Simulation summary

With r2SCAN+rVV10, we obtain for the reaction GeH4(g) + H* → GeH3* + H2(g) (exchange with a surface group; the molecule's Ge atom gives one of its own H atoms to the leaving group, and takes the surface's) at a surface Ge atom on hydrogen-covered germanium (111) surface (1.25 nm² cell) (remark: not checked against measurements) an activation barrier (from the adsorbed state) of 2.07 eV, a transition-state energy (relative to the separated reactants) of 1.95 eV, a reverse barrier (from the adsorbed products) of 2.40 eV and an overall barrier (largest rise from any state to a later one, desorption included) of 2.07 eV. Calculations on the reaction Ti(NMe2)4 → Ti(NMe2)3* + NMe2* (dissociative adsorption) on pristine Al(111) surface (1.10 nm² cell) with rev-vdW-DF2//r2SCAN+rVV10 (remark: r2SCAN+rVV10 missed its lab check on barriers; a higher saddle may lie on the way; a lower path may exist; crowded by its periodic images; the saddle covers only part of the step; the saddle may be that of another motion) yield an activation barrier (from the adsorbed state) of 0.40 eV, a transition-state energy (relative to the separated reactants) of -0.91 eV, a reverse barrier of 0.22 eV and an overall barrier (largest rise from any state to a later one) of 0.40 eV.